First-principles data

r2SCAN+rVV10 gives scheelite-type NdAsO4 a volume of 12.6 Å³/atom.
r2SCAN+U gives the (110) surface of MgFe2O4 (P4122) (remark: may be polar) a specific surface energy of 1.65 J/m2.
r2SCAN+U, with HSE06's ε∞ predicts that Mn3WO6 (R-3) has a frequency of the highest optical mode at the Γ point (LO–TO splitting included) of 806 cm⁻¹.
r2SCAN+rVV10 gives the SnZn2SiN4(0 1 0) surface (#7) a specific surface energy of 2.06 J/m2.
r²SCAN gives the Th4As3S(1 2 1) surface (#13) (remark: on (121), next to Th) a r2SCAN activation energy for NH3 dissociation from the gas phase of 0.19 eV and a NH3 dissociation TS energy (r2SCAN) of 0.19 eV.
the study of doping limits (r2SCAN+rVV10, against HSE06's band edges) predicts that Sb2AsS2 (#12) has an n-type doping limit below the conduction band minimum of 0.05 eV and a p-type doping limit relative to the valence band maximum of -0.30 eV.
r2SCAN+rVV10 gives the In2AgAsTe2(0 0 1) surface (#119) (differently terminated) (remark: may be polar) a specific surface energy of 0.90 J/m2.
HSE gives Rb2SnSe2O8 (#166) a calculated direct band gap of 4.84 eV and a calculated E_g (with SOC) of 4.38 eV.